r²SCAN+U gives MnF4 [I41/a] a shear modulus of elasticity of 19 GPa and a modulus of elasticity of 47 GPa.
r²SCAN+U gives SrLaCoO4 [I4mm] a shear modulus of elasticity of 93 GPa and a modulus of elasticity of 234 GPa.
r2SCAN gives tetragonal Ag$_2$CdSiO$_4$ [I$\bar{4}$] a shear modulus of elasticity of 17 GPa and a modulus of elasticity of 49 GPa.
r2SCAN gives tetragonal NaLiS [P4/nmm] a shear modulus of elasticity of 26 GPa and a modulus of elasticity of 64 GPa.
r2SCAN predicts that triclinic CaGd$_4$O$_7$ [P$\bar{1}$] has a shear modulus of elasticity of 51 GPa and a modulus of elasticity of 136 GPa.
r2SCAN predicts that monoclinic Ba$_2$FeO$_4$ [P2$_1$/c] has a shear modulus of elasticity of 30 GPa and a modulus of elasticity of 79 GPa.
r2SCAN gives tetragonal Sc$_2$FeIr$_5$B$_2$ [P4/mbm] a shear modulus of elasticity of 117 GPa and a modulus of elasticity of 304 GPa.
r2SCAN predicts that monoclinic Mo$_2$SbS$_2$ [P2$_1$/m] has a shear modulus of elasticity of 53 GPa and a modulus of elasticity of 133 GPa.
r²SCAN+U predicts that monoclinic AgCr$_3$O$_8$ [C2/m] has a shear modulus of elasticity of 29 GPa and a modulus of elasticity of 74 GPa.
r2SCAN gives PbPo [Fm-3m] a shear modulus of elasticity of 24 GPa and a modulus of elasticity of 60 GPa.
r²SCAN+rVV10 predicts that AlSiO$_3$(OH) phase Egg has a shear modulus of elasticity of 132 GPa and a modulus of elasticity of 314 GPa.
r2SCAN predicts that tetragonal Be$_2$GeSiP$_4$ [I$\bar{4}$] has a shear modulus of elasticity of 73 GPa and a modulus of elasticity of 175 GPa.